First-principles data

transition-state theory on r2SCAN+rVV10 run on a-SiO₂ (4.1 OH/nm²), reaction [C8H11O2Si]* + Mo(CO)6 → [C8H11O2Si]Mo(CO)5* + CO at a full inhibitor layer of trimethoxy(phenyl)silane (bound by SiPh(OMe)3 + H* → SiC8H11O2* + CH4O; 2.1 per nm²), 10 Pa gas pressure, 1.45 nm² cell (remark: not checked against measurements; one patch of a glass that a learned potential made; the slab has a lower form; with estimated vibrations) finished: log10 of the first-order rate constant for desorption of the gaseous product in s⁻¹ at 250 °C = 12.1, log10 of the fraction of impinging molecules that react at 250 °C = -10.4